Formula	Case	Functional	Remark	Isotropic ¹¹B hyperfine coupling constant [MHz]	b(¹¹B) (A∥ = a + 2b) [MHz]
cubic BN	nitrogen-on-boron antisite defect, charge -1, spin 1/2, about Cs symmetry, nucleus: B with 4 N at 1.48 to 1.58 Å, 1.48 Å from the atom with the most spin, mean of 2 alike	r²SCAN on HSE06 geometries	in a test radical the isotropic part was over 25% off the all-electron value	-15.3	1.98